Simulation summary

Compound & Symmetry & Case & Functional & Result \\
\hline
Zr-Rh-Pd-Au compound ZrRhPdAu & Pmmm & - & r2SCAN meta-GGA & D(E) averaged from about 0.2 eV below to about 0.2 eV above EF 0.195 states/eV per atom; ⟨vF⟩ 3.765 10⁵ m/s \\
Fe7Ni & R-3m & - & r2SCAN meta-GGA & D(E) averaged from about 0.2 eV below to about 0.2 eV above EF 0.459 states/eV per atom; near-EF spin polarization -44.38 %; largest local magnetic moment (spin contribution) 2.956 Bohr magnetons \\
Sr-Pt-Pd compound Sr₂PtPd₃ & R3̄m & biaxial ε∥ = +0.8%, (101̄0) plane & r2SCAN meta-GGA & D(E) averaged from about 0.2 eV below to about 0.2 eV above EF 0.453 states/eV per atom; strain energy per atom 1.282 meV per atom; average in-plane normal stress (+ tensile, − compressive) 1.239 GPa \\
Cr-W compound Cr₅W & C2/m & - & GGA-PBEsol & D(E) averaged from about 0.2 eV below to about 0.2 eV above EF 0.671 states/eV per atom; modulus of rigidity (Hill average) 128.4 GPa; aggregate Young's modulus Y (VRH) 334.9 GPa; Poisson's ratio (Voigt–Reuss–Hill average) 0.304; polycrystalline P-wave velocity 6.673 km s⁻¹; isotropic aggregate VS 3.540 km s⁻¹ \\
Y-Zr-Sn compound YZrSn & P4/nmm & in the YZrBi lattice & WC & D(E) averaged from about 0.2 eV below to about 0.2 eV above EF 0.848 states/eV per atom \\
Au2Bi2O2SSe & P4mm & on the lattice of Ag2Bi2O2SSe & GGA-PBEsol & D(E) averaged from about 0.2 eV below to about 0.2 eV above EF 0.080 states/eV per atom \\
AgAuSn2 & P4/mmm & on the lattice of AgInSn2 & r2SCAN meta-GGA & D(E) averaged from about 0.2 eV below to about 0.2 eV above EF 0.430 states/eV per atom \\
Sc-Ni-Cu compound Sc₃NiCu₂ & Cmmm & external pressure of 8 GPa & HSE06 hybrid DFT & D(E) averaged from about 0.2 eV below to about 0.2 eV above EF 0.467 states/eV per atom \\
scandium carbide (ScC₂) & P6/mmm & - & AM05 & D(E) averaged from about 0.2 eV below to about 0.2 eV above EF 0.338 states/eV per atom; ⟨vF⟩ 6.504 10⁵ m/s \\
HfPt₂Se₅Te & P3m1 & (0001)-plane biaxial strain: -2.4%, cell clamped out of plane & DFT-LDA & D(E) averaged from about 0.2 eV below to about 0.2 eV above EF 0.147 states/eV per atom \\
Sc-Ru-In compound Sc₂RuIn & P4/mmm & external pressure of 6 GPa & r2SCAN meta-GGA & D(E) averaged from about 0.2 eV below to about 0.2 eV above EF 0.312 states/eV per atom; ⟨vF⟩ 6.093 10⁵ m/s \\
cuprous hexafluoroantimonate & R3̄ & - & GGA-PBEsol & D(E) averaged from about 0.2 eV below to about 0.2 eV above EF 0.327 states/eV per atom; near-EF spin polarization -56.79 %; largest local magnetic moment (spin contribution) 0.124 Bohr magnetons \\
Ag-Al compound AgAl & Pnma & - & GGA-PBEsol & D(E) averaged from about 0.2 eV below to about 0.2 eV above EF 0.258 states/eV per atom \\
Sc-Ru-Pt compound Sc₃Ru₂Pt & P4/mmm & - & DFT-LDA & D(E) averaged from about 0.2 eV below to about 0.2 eV above EF 0.379 states/eV per atom \\
Ti-Ta-Ni compound Ti₃TaNi₂ & Fmm2 & - & r2SCAN meta-GGA & D(E) averaged from about 0.2 eV below to about 0.2 eV above EF 1.038 states/eV per atom; polarization-averaged intraband plasma energy 2.688 eV; product of resistivity and electron mean free path, averaged over directions 14.98 10⁻¹⁶ Ω m² \\
Au5Al3 & P4/mmm & - & HSE06 hybrid DFT & D(E) averaged from about 0.2 eV below to about 0.2 eV above EF 0.217 states/eV per atom \\
Pb2Ge3C & Cm & at 2 GPa & HSE06 hybrid DFT & D(E) averaged from about 0.2 eV below to about 0.2 eV above EF 0.069 states/eV per atom \\
BaAg2Ga3 & P6/mmm & on the lattice of BaAg2Sn3 & HSE06 hybrid DFT & D(E) averaged from about 0.2 eV below to about 0.2 eV above EF 0.426 states/eV per atom \\
ordered BaIn₀.₅Al₁.₅ & Cm & - & GGA-PBEsol & D(E) averaged from about 0.2 eV below to about 0.2 eV above EF 0.164 states/eV per atom; modulus of rigidity (Hill average) 31.18 GPa; aggregate Young's modulus Y (VRH) 73.72 GPa; polarization-averaged intraband plasma energy 2.110 eV; product of resistivity and electron mean free path, averaged over directions 59.61 10⁻¹⁶ Ω m²; Poisson's ratio (Voigt–Reuss–Hill average) 0.182 \\
MoPAs & C2/m & - & OFR2 & D(E) averaged from about 0.2 eV below to about 0.2 eV above EF 0.256 states/eV per atom \\
zirconium telluride (Zr₃Te) & Pm3̄n & - & HSE06 hybrid DFT & D(E) averaged from about 0.2 eV below to about 0.2 eV above EF 0.895 states/eV per atom \\
Ni2Ge & P63/mmc & -2% biaxial strain in the (0001) plane & GGA-PBEsol & D(E) averaged from about 0.2 eV below to about 0.2 eV above EF 0.594 states/eV per atom; strain energy per atom 13.89 meV per atom; average in-plane normal stress (+ tensile, − compressive) -9.822 GPa \\
Heusler NbRu₂Al & - & +1.5% [111] uniaxial strain & AM05 & D(E) averaged from about 0.2 eV below to about 0.2 eV above EF 0.080 states/eV per atom; strain energy per atom 2.993 meV per atom; longitudinal stress in uniaxial tension (+) or compression (−) 4.500 GPa \\
Nb-Mo compound NbMo₂ & Cmcm & - & DFT-LDA & D(E) averaged from about 0.2 eV below to about 0.2 eV above EF 0.527 states/eV per atom \\